r2SCAN predicts that dipotassium ditelluride (KTe) [Pbam, orthorhombic] (-1.6% biaxial strain in the (001) plane) has a lattice constant a of 5.534 Å, a lattice constant b of 10.65 Å, a lattice constant c of 4.775 Å, a density of 3.935 g/cm³, a mean distance to the nearest neighbour of 3.143 Å and a shortest distance from Te to its first shell of neighbours of 2.854 Å.
r2SCAN predicts that Nb₂Cr₃Mo [R3̄m, rhombohedral] (-1% biaxial strain in the (0001) plane) has a lattice constant a of 4.911 Å, a lattice constant c of 12.50 Å, a density of 8.355 g/cm³, a mean distance to the nearest neighbour of 2.611 Å, a shortest distance from Nb to its first shell of neighbours of 2.889 Å and a longest distance from Nb to its first shell of neighbours of 3.059 Å.